Eu2SiO3Cl2 in I4/m / r²SCAN shifted to the HSE06 gap / long-wavelength refractive index: 1.79 / electronic dielectric constant: 3.20 / n at 589 nm: 1.83 / long-wavelength Δn: 0.023 / birefringence value (Δn) at λ = 589 nm: 0.020 / Abbe number (ν$_{d}$): 24
potassium gallium chloride (KGa$_{2}$Cl$_{7}$) in Pna2$_{1}$ / r²SCAN+rVV10 shifted to the HSE06 gap / long-wavelength refractive index: 1.69 / electronic dielectric constant: 2.87 / n at 589 nm: 1.72 / long-wavelength Δn: 0.002 / birefringence value (Δn) at λ = 589 nm: 0.002 / Abbe number (ν$_{d}$): 44